DFT results

* CoCl2 (space group P-3m1): r2SCAN+rVV10 layer exfoliation energy 14.0 meV/Å^2
* B4LuNi (space group No. 65): r2SCAN computed E_gap 0.00 eV
* BaNiAs (space group Cmce): r2SCAN ρ 6.16 g/cc, decomposition energy ΔE_d (compound minus competing phases) -19 meV atom⁻¹, energy of cohesion 4.10 eV per atom
* AuBaP (space group No. 194): r2SCAN+rVV10 ΔH_f -1.04 eV per atom
* Ca5Hf4O16Sr3 (space group No. 5), gap: G0W0, wavelength: 589, thickness: 500: r2SCAN with independent particles and G0W0's gap polarization anisotropy of the absorption onset 0.03 eV, optical absorption coefficient α at 589 nm 0.00 per μm, ion-clamped dielectric constant within the independent-particle approximation (IPA) 3.24, Abbe number V_d 50.3
* ZrN on 1.8 nm HfO2 and 0.7 nm SiO2, cap plane with 3 Zr, oxygen plane with 3 vacant, contact plane with 4 vacant: VASP (PBE) threshold voltage (Vt) 0.0845 V, log₁₀ of the gate dielectric leakage -2.95 A/cm², channel charge density 9.65 10¹²/cm², effective work function 4.29 eV
* AlF5Zn (space group No. 15): r2SCAN ΔH_f -3.28 eV per atom
* Au3In/Ag(111) at −1.5% strain, 250 °C, 1 Pa: RPBE lowest second-layer exchange energy 0.04 eV, O + H reaction barrier 0.50 eV, forward activation energy of the OH + H step 0.28 eV
* Br2PtTeY3 (space group No. 160): optB86b-vdW computed E_gap 0.00 eV
* GdO8Rb3V2 (space group No. 164): r2SCAN ΔH_f -2.77 eV per atom
* NbPt6Ti (space group No. 123), non-spin-polarized: r2SCAN ρ 17.69 g/cc, energy of cohesion 6.45 eV per atom, density of states at the Fermi level 0.498 per eV per atom
* ⅔ F + ⅓ SiH3 on Si(111): VASP (PBE) grafting reaction energy -0.600 eV per site, ionization energy I 5.43 eV, electron affinity 4.86 eV
* PSV(011) surface (space group No. 71): PBE WF 5.34 eV
* hexagonal close-packed Os(10-10) surface: PBE WF 5.05 eV; vs measured: work function = 5.34 eV (single crystal, (10-10) face)
* Cu: the Cu(111) surface with 2 C and 3 O added, structure 0f4217: r2SCAN energy difference ΔE with respect to the starting configuration -0.81 eV
* orthorhombic CoO3Y: PET-MAD corrected by r2SCAN+U, by classical dynamics (remark: an upper limit) log10 O self-diffusivity (or upper limit) in MD simulations with a DFT-corrected force field at T = 1200 K and 2% O-site vacancy concentration -8.23 cm²/s, log O-ion conductivity (or upper bound) at 1200 K with 2% O vacancies -2.70 log₁₀ of S/cm
* Ag8Ge5Pt23 (space group No. 5): r2SCAN+rVV10 average volume per atom 15.5 Å3/atom
* crystal of MgTe grown under hydrogen at 10^0 bar, anion share 0.7 and a temperature of 300 °C, with nitrogen doping of 10^19.4 per cm³: our DFT code (r2SCAN) log₁₀ of the free-hole density n_h in cm⁻³ 13.95, supersaturation expressed as a chemical potential difference 0.487 eV
* RbKAl2Ge2 (space group R3m), (0001) surface: r2SCAN specific surface energy 0.11 J/m2
* GdPt2Sn (space group P63/mmc): r2SCAN (remark: the magnetic order is undecided) magnetic moment per atom 1.80 μB per atom
* UMg2Pt2 (space group I4/mmm): r2SCAN ρ 11.87 g/cc, decomposition energy ΔE_d (compound minus competing phases) 78 meV atom⁻¹, energy of cohesion 4.75 eV per atom, density of states at the Fermi level 0.59 per eV per atom
* HfTe4Ti4(110) surface (space group No. 87): PET-MAD, on a structure that it relaxed and DFT didn't adsorption energy of atomic hydrogen with the structure optimized and evaluated by a machine-learning potential -0.52 eV, E_ads(OH) from MLIP relaxation -1.37 eV, ΔE_H* − ΔE_OH* (ML potential, structure optimized with the same potential) 0.84 eV
* TlSrBr3 (space group Cmcm): HSE06 computed E_gap 4.46 eV
* B2NbO6Rb (space group No. 166): r2SCAN ΔH_f -2.68 eV per atom